First-principles data

(010)-oriented marcasite-type CuSe$_2$ surface, 18.7 Å film by GGA-PBE -> surface energy per unit area 0.14 J/m2
InGaAlAs3 (space group P63mc), (10-10) surface, 7.1 Å film by GGA-PBEsol -> surface energy per unit area 0.54 J/m2
(001)-oriented CuZr$_2$ surface (space group I4/mmm), 5.5 Å film by EAM (force field) -> surface energy per unit area 1.30 J/m2
(001)-oriented Co$_3$Pd$_2$ surface (space group C2/m), 4.1 Å film by SevenNet-0 (machine-learned potential) -> surface energy per unit area 1.76 J/m2
(110)-oriented Cu surface (space group Fm$\bar{3}$m), 6.2 Å film by MEAM (force field) -> surface energy per unit area 1.41 J/m2 [measured: Cu (fcc, Fm-3m): mean surface energy = 1.75 J/m²]
(001)-oriented fcc In surface, 7.0 Å film by GGA-PBEsol -> surface energy per unit area 0.45 J/m2 [measured: In (I4/mmm): mean surface energy = 0.63 J/m² (generally measured just below melting point)]
L12 FeNi3 (space group Pm-3m), (111) surface, 4.0 Å film by r²SCAN (remark: doubtful: it includes the strain energy of another functional's geometry) -> surface energy per unit area 2.26 J/m2
Mg2Ag5 (space group C2/m), (001) surface, 13.2 Å film by GGA-PBE -> surface energy per unit area 0.99 J/m2
(10$\bar{1}$0)-oriented Pb$_3$SeTe$_2$ surface (space group P$\bar{3}$m1), 7.9 Å film by LDA (remark: doubtful: it includes the strain energy of another functional's geometry) -> surface energy per unit area 0.47 J/m2
(100)-oriented CaPd$_2$As$_2$ surface (space group I4/mmm), 8.7 Å film by GGA-PBE -> surface energy per unit area 0.74 J/m2
ZrB12 (space group Fm-3m), (001) surface, 3.7 Å film by PET-OMAD-S (machine-learned potential) -> surface energy per unit area 3.58 J/m2
stishovite (SiO$_2$), (001) facet, 6.7 Å film by GGA-PBEsol -> surface energy per unit area 2.99 J/m2 [measured: SiO2 (phase not stated): mean surface energy = 0.287 J/m²]
(010)-oriented CoAgCu surface (space group P2$_1$/m), 4.0 Å film by EAM (force field) -> surface energy per unit area 1.51 J/m2
(010)-oriented TiNbO$_4$ surface (space group Cmmm), 6.8 Å film by r²SCAN (remark: doubtful: it includes the strain energy of another functional's geometry) -> surface energy per unit area 0.71 J/m2
(010)-oriented IrPtSi$_2$ surface (space group P2$_1$/m), 7.2 Å film by PW91 (remark: doubtful: it includes the strain energy of another functional's geometry) -> surface energy per unit area 1.82 J/m2
(110)-oriented Co$_2$PdNi$_2$ surface (space group I4mm), 3.5 Å film by MACE-MPA-0 (machine-learned potential) -> surface energy per unit area 1.95 J/m2
(100)-oriented β-NaFeO2-type ZnGeN$_2$ surface, 8.2 Å film by GGA-PBEsol -> surface energy per unit area 1.73 J/m2
HfNbC2 (space group Pmmn), (010) surface, 9.1 Å film by r²SCAN (remark: doubtful: it includes the strain energy of another functional's geometry) -> surface energy per unit area 1.59 J/m2
(11$\bar{2}$0)-oriented SrCd$_2$Sb$_2$ surface (space group P$\bar{3}$m1), 7.2 Å film by PET-OMat-S (machine-learned potential) -> surface energy per unit area 0.41 J/m2
(11$\bar{2}$0)-oriented LuScSbBi surface (space group R3m), 6.4 Å film by WC -> surface energy per unit area 1.24 J/m2
(001)-oriented B20 CoSi surface, 13.2 Å film by GGA-PBEsol -> surface energy per unit area 2.25 J/m2
(110)-oriented CdO surface (space group F$\bar{4}$3m), 5.4 Å film by PBE+SOC (remark: doubtful: it includes the strain energy of another functional's geometry) -> surface energy per unit area 0.91 J/m2 [measured: CdO (Fm-3m): mean surface energy = 0.5 J/m² (rough surface enthalpy from heat of dissolution of powder, heat of solution calorimetry)]
(101)-oriented tetragonal InTe surface (space group I4/mcm), 8.3 Å film by SevenNet-l3i5 (machine-learned potential) -> surface energy per unit area 0.27 J/m2
(100)-oriented alpha-PbO2-type TiO$_2$ surface, 4.6 Å film by LDA -> surface energy per unit area 1.59 J/m2 [measured: TiO2 (rutile, P42/mnm): mean surface energy = 2.2 J/m² (surface enthalpy)]
(010)-oriented BaPI surface (space group Cc), 7.6 Å film by GGA-PBE (remark: doubtful: the cells may differ in a second way, such as a distortion that only some of them made, so their differences needn't come from the stated change) -> surface energy per unit area -0.35 J/m2
(100)-oriented HfSiTe surface (space group P4/nmm), 7.3 Å film by RPBE (remark: doubtful: it includes the strain energy of another functional's geometry) -> surface energy per unit area 1.28 J/m2
(110)-oriented Ba$_2$S$_3$ surface (space group I4$_1$md), 4.3 Å film by GGA-PBEsol (remark: doubtful: it includes the strain energy of another functional's geometry) -> surface energy per unit area 0.33 J/m2
Hf2ZrC3 (space group Immm), (001) surface, 4.9 Å film by GGA-PBE (remark: doubtful: it includes the strain energy of another functional's geometry) -> surface energy per unit area 3.79 J/m2
(0001)-oriented Sc$_2$O$_3$ surface (space group R$\bar{3}$c), 9.4 Å film by LDA (remark: doubtful: it includes the strain energy of another functional's geometry) -> surface energy per unit area 1.43 J/m2
(0001)-oriented Li$_3$Ag surface (space group P6$_3$/mmc), 4.6 Å film by RPBE (remark: doubtful: it includes the strain energy of another functional's geometry) -> surface energy per unit area 0.58 J/m2
(100)-oriented ε-Cu$_3$Sn surface (space group Pmmn), 8.5 Å film by r2SCAN+rVV10 (remark: doubtful: it includes the strain energy of another functional's geometry) -> surface energy per unit area 1.23 J/m2
(11$\bar{2}$0)-oriented AlGaMgO$_4$ surface (space group R3m), 6.3 Å film by GGA-PBEsol -> surface energy per unit area 0.93 J/m2